In4SiS4 in Cc | DFT-PBEsol | computed minimum vertical band gap: 0.654 eV
RhPtAgAl in F-43m | RPA@PBEsol (remark: doubtful: it includes the strain energy of another functional's geometry) | enthalpy of formation: -0.24 eV atom⁻¹
LaMn2GeSi in I4mm, spins alternating (001) planes | DFT-PBEsol | net magnetic moment μ: 0.00 μB per atom
ScMnC2 in P4/nmm | PET-OMat-S (machine-learned potential) | enthalpy of formation: -0.34 eV atom⁻¹